orthorhombic lithium zinc orthogermanate (Pmn2$_{1}$) by r²SCAN (remark: without LO-TO splitting) -> maximum zone-center phonon frequency (no LO-TO splitting) 762 cm-1
gray arsenic (R$\bar{3}$m), p-type conduction by HSE06 with spin–orbit coupling -> thermopower S with 1e+18 carriers/cm³ at 600 K 15 μV K⁻¹, thermopower S with 1e+19 carriers/cm³ at 600 K 15 μV K⁻¹, thermopower S with 1e+20 carriers/cm³ at 600 K 15 μV K⁻¹, thermopower S with 1e+21 carriers/cm³ at 600 K 18 μV K⁻¹
NiTeO4 (Imma) by r2SCAN+U -> √⟨u²⟩ per Cartesian component for Ni at 0 K 0.040 angstrom, √⟨u²⟩ per Cartesian component for Te at 0 K 0.030 angstrom, √⟨u²⟩ per Cartesian component for O at 0 K 0.053 angstrom
triclinic NbSe$_{2}$Br$_{2}$ (P$\bar{1}$) by r2SCAN with spin–orbit coupling (remark: The undoped crystal's own electrons and holes change the coefficient by 10 μV/K or more up to 10¹⁸ per cm³ at 900 K, and the second set's often at heavier doping and lower temperature too. Those values hang on the gap, and on giving electrons and holes the same relaxation time. r2SCAN usually makes a gap too narrow. HSE06 gives these bands a gap of 1.84 eV) -> intrinsic σ/τ at 600 K 0.00013 ×10¹⁸ per Ω m s, intrinsic σ/τ at 900 K 0.0087 ×10¹⁸ per Ω m s